DFT results

## tetragonal TiRu2Pt2Al3 (P4mm, no. 99)
HISS+SOC results
density of states within about 0.2 eV of the Fermi level: 0.198 states/eV per atom

## orthorhombic HfVC (Fmmm, no. 69)
rev-vdW-DF2 results
density of states within about 0.2 eV of the Fermi level: 0.636 states/eV per atom

## orthorhombic TiAu5 (Cmmm, no. 65)
DFT-PBEsol results
density of states within about 0.2 eV of the Fermi level: 0.752 states/eV per atom
spin polarisation near the Fermi level: 26.33 %
shear modulus (Hill average): 31.96 GPa
Young's modulus (Hill average): 90.22 GPa
largest spin moment on one atom: 0.417 μB
Poisson's ratio (Hill average): 0.411

## tetragonal PdNi2Ga (P4/mmm, no. 123), +1.6% biaxial strain in the (110) plane
DFT-HSE06 results
remark: doubtful: it relaxed to a cell whose proportions differ from the given one's by over 8%
density of states within about 0.2 eV of the Fermi level: 0.256 states/eV per atom
spin polarisation near the Fermi level: 7.67 %
largest spin moment on one atom: 0.813 μB
energy relative to the unstrained cell: 6.081 meV/atom
mean in-plane stress, positive in tension: 4.607 GPa

## TiGaSi (Cmcm), -2.4% biaxial strain in the (001) plane
r²SCAN+SOC results
density of states within about 0.2 eV of the Fermi level: 0.466 states/eV per atom
energy relative to the unstrained cell: 13.31 meV/atom
mean in-plane stress, positive in tension: -6.330 GPa

## hexagonal Zr6PtSi2 (P-62m, no. 189)
optB88-vdW results
density of states within about 0.2 eV of the Fermi level: 1.041 states/eV per atom

## orthorhombic ordered NbAs0.5P0.5 (Imm2, no. 44)
DFT-PBEsol results
density of states within about 0.2 eV of the Fermi level: 0.175 states/eV per atom
mean Fermi velocity: 3.312 10⁵ m/s
shear modulus (Hill average): 107.5 GPa
Young's modulus (Hill average): 271.3 GPa
Drude plasma energy (mean over directions): 1.744 eV
resistivity times mean free path, ρλ (mean over directions): 76.56 10⁻¹⁶ Ω m²

## tetragonal SrNi2Si2 (I4/mmm, no. 139), -1.2% biaxial strain in the (001) plane
DFT-PBEsol results
density of states within about 0.2 eV of the Fermi level: 0.604 states/eV per atom
energy relative to the unstrained cell: 2.448 meV/atom
mean in-plane stress, positive in tension: -2.193 GPa

## cubic Ti2WPt (Fm-3m, no. 225), on the lattice of Ti2WCu
DFT-HSE06 results
density of states within about 0.2 eV of the Fermi level: 0.178 states/eV per atom

## cubic VW (Fd-3m, no. 227)
DFT-HSE06 results
density of states within about 0.2 eV of the Fermi level: 0.713 states/eV per atom
mean Fermi velocity: 6.762 10⁵ m/s

## cubic Nb (Fd-3m, no. 227)
DFT-r2SCAN results
density of states within about 0.2 eV of the Fermi level: 0.959 states/eV per atom
shear modulus (Hill average): 48.61 GPa
Young's modulus (Hill average): 133.7 GPa
energy relative to the bcc structure: 146.0 meV/atom
Poisson's ratio (Hill average): 0.375
longitudinal speed of sound in a polycrystal: 5.425 km/s
measured: Nb (Im-3m): shear modulus 37.3 GPa (293 K), Poisson's ratio 0.38 (annealed), longitudinal speed of sound 5.03 km/s (ultrasonic); Nb (bcc, Im-3m): Young's modulus 105 GPa

## Y3CuNi2 (P4/mmm)
optB86b-vdW results
density of states within about 0.2 eV of the Fermi level: 0.719 states/eV per atom

## orthorhombic PtSi, -1% uniaxial strain along [001]
DFT-r2SCAN results
density of states within about 0.2 eV of the Fermi level: 0.221 states/eV per atom
energy relative to the unstrained cell: 0.973 meV/atom
uniaxial stress, positive in tension: -2.215 GPa

## TaPd2Ni (P4/mmm), -3.6% biaxial strain in the (001) plane
DFT-r2SCAN results
density of states within about 0.2 eV of the Fermi level: 1.245 states/eV per atom
mean Fermi velocity: 1.963 10⁵ m/s
spin polarisation near the Fermi level: 47.20 %
largest spin moment on one atom: 0.280 μB
energy relative to the unstrained cell: 42.35 meV/atom
mean in-plane stress, positive in tension: -13.78 GPa

## trigonal NbWSiC3 (P3m1, no. 156)
BEEF-vdW results
density of states within about 0.2 eV of the Fermi level: 0.448 states/eV per atom

## L12 TaCo3 (Pm-3m, no. 221), +2.4% biaxial strain in the (111) plane
DFT-HSE06 results
density of states within about 0.2 eV of the Fermi level: 0.360 states/eV per atom
mean Fermi velocity: 4.279 10⁵ m/s
energy relative to the unstrained cell: 23.71 meV/atom
mean in-plane stress, positive in tension: 12.97 GPa

## trigonal CoCu2In2 (P3m1, no. 156)
WC results
density of states within about 0.2 eV of the Fermi level: 0.738 states/eV per atom
spin polarisation near the Fermi level: -21.67 %

## orthorhombic Ti2HfCN2 (Imm2, no. 44), on the lattice of Ti2NbCN2
HSE03 results
density of states within about 0.2 eV of the Fermi level: 0.285 states/eV per atom

## MgNi2Al (P4/mmm)
DFT-PBEsol results
density of states within about 0.2 eV of the Fermi level: 0.541 states/eV per atom
mean Fermi velocity: 5.204 10⁵ m/s
shear modulus (Hill average): 56.94 GPa
Young's modulus (Hill average): 149.6 GPa
elastic constant C11: 252.4 GPa
elastic constant C12: 33.85 GPa

## orthorhombic Ga2NSb (Pmc2_1, no. 26), at 4 GPa
r²SCAN+D3(BJ)-ATM results
density of states within about 0.2 eV of the Fermi level: 0.165 states/eV per atom

## trigonal Sn3Se4Te2 (P-3m1, no. 164), -1.6% uniaxial strain along [11-20]
HSE06+D3(BJ) results
density of states within about 0.2 eV of the Fermi level: 0.087 states/eV per atom
energy relative to the unstrained cell: 1.526 meV/atom
uniaxial stress, positive in tension: -1.220 GPa

## Ti6PtAu (Pm-3), on the lattice of Ti6PtIn
WC results
density of states within about 0.2 eV of the Fermi level: 1.223 states/eV per atom

## hexagonal Ni2Si3 (P6_3/mmc, no. 194)
MS2 results
density of states within about 0.2 eV of the Fermi level: 0.271 states/eV per atom

## cubic MnSn (P2_13, no. 198)
DFT-r2SCAN results
density of states within about 0.2 eV of the Fermi level: 0.710 states/eV per atom
spin polarisation near the Fermi level: -42.89 %
largest spin moment on one atom: 3.858 μB

## rhombohedral SrAg4Sb2 (R-3m, no. 166), +2% uniaxial strain along [11-20]
r²SCAN+SOC results
density of states within about 0.2 eV of the Fermi level: 0.114 states/eV per atom

## fluorite-type PtSn2 (Fm-3m, no. 225)
MS-B86bl results
density of states within about 0.2 eV of the Fermi level: 0.328 states/eV per atom
mean Fermi velocity: 8.996 10⁵ m/s

## LaHg3Al (I4mm), -1% biaxial strain in the (001) plane
DFT-HSE06 results
density of states within about 0.2 eV of the Fermi level: 0.347 states/eV per atom

## Ti2CuAl (Pmmm)
DFT-PBEsol results
density of states within about 0.2 eV of the Fermi level: 0.948 states/eV per atom
mean Fermi velocity: 3.194 10⁵ m/s
shear modulus (Hill average): 58.43 GPa
Young's modulus (Hill average): 152.3 GPa
Drude plasma energy (mean over directions): 4.746 eV
resistivity times mean free path, ρλ (mean over directions): 8.655 10⁻¹⁶ Ω m²

## tetragonal CoPt8 (I4/mmm, no. 139), +1.5% biaxial strain in the (001) plane
DFT-PBEsol results
density of states within about 0.2 eV of the Fermi level: 1.376 states/eV per atom
spin polarisation near the Fermi level: -34.02 %
largest spin moment on one atom: 2.135 μB
energy relative to the unstrained cell: 5.618 meV/atom
mean in-plane stress, positive in tension: 3.886 GPa

## cubic Ta6RuCo (Pm-3, no. 200)
optB86b-vdW results
density of states within about 0.2 eV of the Fermi level: 0.705 states/eV per atom

## monoclinic VNb2N3 (Cm, no. 8)
DFT-PBEsol results
density of states within about 0.2 eV of the Fermi level: 0.167 states/eV per atom
Drude plasma energy (mean over directions): 1.726 eV
resistivity times mean free path, ρλ (mean over directions): 47.62 10⁻¹⁶ Ω m²

## monoclinic ordered HgGaS1.5Se0.5 (Cm, no. 8), on the lattice of In2Ga2S3Se
r²SCAN+rVV10 results
density of states within about 0.2 eV of the Fermi level: 0.415 states/eV per atom